1. H_i in a-In-Ga-Zn-O (In:Ga:Zn = 1:3:2), EF at the CBM, referenced to ½H2: HSE06 (relaxed in HSE06) (remark: a learned potential made the glass; not checked against measurements; some of its traps are shallow in r2SCAN, and may ionise in a larger cell) site-to-site variation (standard deviation) of ΔHf for the defect with charge -1 0.30 eV
2. an O vacancy holding one H in amorphous InGaZnO4 of low density (4.75 g/cm³), Fermi level at the conduction band minimum, against ½O2 and ½H2: DD-PBE0 (remark: a learned potential made the glass; not checked against measurements; some of its traps are shallow in r2SCAN, and may ionise in a larger cell) site-to-site variation (standard deviation) of ΔHf for the defect with charge -1 0.54 eV
3. H at an interstitial site in amorphous Ga-Zn oxide (Ga:Zn = 1:2 at. ratio), EF at the CBM, referenced to ½H2: r2SCAN meta-GGA (remark: a learned potential made the glass; not checked against measurements; some of its traps are shallow in r2SCAN, and may ionise in a larger cell) site-to-site variation (standard deviation) of ΔHf for the defect with charge -1 0.26 eV
4. O-site vacancy in amorphous quaternary In–Ga–Zn–O, In:Ga:Zn = 4:1:1, EF at the CBM, referenced to ½O2: DD-PBE0 (remark: a learned potential made the glass; not checked against measurements) site-to-site variation (standard deviation) of ΔHf for the defect with charge +2 0.58 eV
5. F_O defect in a-In-Ga-Zn-O with a cation ratio of In:Ga:Zn = 1:1:4, Fermi level at the conduction-band minimum, relative to ½F2 and ½O2: DD-PBE0 (remark: a learned potential made the glass; not checked against measurements) site-to-site variation (standard deviation) of ΔHf for the defect with charge +1 0.30 eV
6. O_i in a-In-Ga-Zn-O (In:Ga:Zn = 2:3:1), EF at the CBM, referenced to ½O2: HSE06 hybrid DFT (remark: a learned potential made the glass; not checked against measurements, and a related check on crystals missed) site-to-site variation (standard deviation) of ΔHf for the defect with charge 0 0.23 eV, site-to-site variation (standard deviation) of ΔHf for the defect with charge -2 0.35 eV
7. an O vacancy in amorphous In-Zn oxide (In:Zn = 1:3), Fermi level at the conduction band minimum, against ½O2: r2SCAN meta-GGA (remark: a learned potential made the glass; not checked against measurements; some of its traps are shallow in r2SCAN, and may ionise in a larger cell) site-to-site variation (standard deviation) of ΔHf for the defect with charge 0 0.34 eV
8. O-site vacancy in amorphous quaternary In–Ga–Zn–O, In:Ga:Zn = 2:1:2, EF at the CBM, referenced to ½O2: HISS (remark: a learned potential made the glass; not checked against measurements) site-to-site variation (standard deviation) of ΔHf for the defect with charge +2 0.75 eV
9. interstitial H in amorphous In-Zn oxide (In:Zn = 1:1), Fermi level at the conduction band minimum, against ½H2: HSE06 hybrid DFT (remark: a learned potential made the glass; not checked against measurements; some of its traps are shallow in r2SCAN, and may ionise in a larger cell) site-to-site variation (standard deviation) of ΔHf for the defect with charge -1 0.55 eV, RMS deviation of the formation energy from its site average (q = -1, q = -1 limited to hydride configurations) 0.36 eV
10. H at an interstitial site in amorphous In-Ga oxide (In:Ga = 1:1 at. ratio), EF at the CBM, referenced to ½H2: HISS (remark: a learned potential made the glass; not checked against measurements; some of its traps are shallow in r2SCAN, and may ionise in a larger cell) site-to-site variation (standard deviation) of ΔHf for the defect with charge -1 0.38 eV
11. H at an interstitial site in amorphous In-Zn oxide (In:Zn = 5:1 at. ratio), EF at the CBM, referenced to ½H2: HISS (remark: a learned potential made the glass; not checked against measurements) site-to-site variation (standard deviation) of ΔHf for the defect with charge +1 0.30 eV, RMS deviation of the formation energy from its site average (q = -1, q = -1 limited to hydride configurations) 0.39 eV
12. H_i in amorphous In2O3, EF at the CBM, referenced to ½H2: HSE06 hybrid DFT (remark: a learned potential made the glass; not checked against measurements; some of its traps are shallow in r2SCAN, and may ionise in a larger cell) site-to-site variation (standard deviation) of ΔHf for the defect with charge -1 0.50 eV
13. F_O defect in a-In-Ga-Zn-O with a cation ratio of In:Ga:Zn = 1:1:2, Fermi level at the conduction-band minimum, relative to ½F2 and ½O2: HSE06 hybrid DFT (remark: a learned potential made the glass; not checked against measurements; some of its traps are shallow in r2SCAN, and may ionise in a larger cell) site-to-site variation (standard deviation) of ΔHf for the defect with charge -1 0.69 eV